Simulation summary

Formula; Symmetry; Functional; Result
BaNb2O6; Pmma; M06-SX; "optical absorption threshold at 10 per micron 4.772 eV; reflectivity R(λ = 589 nm) 13.87 %; 589 nm refractive index 2.187; imaginary part of the refractive index at 589 nm 0.000; 193 nm refractive index 2.498; imaginary part of the refractive index at 193 nm 1.305"
Cu2HgSnS3Se; Cm; HSE; calculated band gap Eg 0.66 eV